Computed values

* ZrHfO4 (space group P21): DFT (PBEsol) density 8.043 g/cm³, mean distance to the nearest neighbour 2.076 Å, lattice constant a 5.106 Å, lattice constant b 5.190 Å, lattice constant c 5.273 Å, β of the conventional cell 99.59 °
* Ta2NbWO8 (space group Imm2), +1.6% biaxial strain in the (001) plane: DFT (PBEsol) lattice constant a 7.064 Å, lattice constant b 7.067 Å, lattice constant c 5.623 Å, density 9.069 g/cm³, mean distance to the nearest neighbour 2.014 Å, longest distance from O to its first shell of neighbours 2.118 Å
* InGaTe2 (space group P-6m2): PBE+D3 volume 34.1 Å³/atom
* Ge₄WZrO₈ (space group P2/m): PET-MAD-S 1.6 (machine-learned potential) shear modulus (Hill average) 37.24 GPa, Young's modulus (Hill average) 91.42 GPa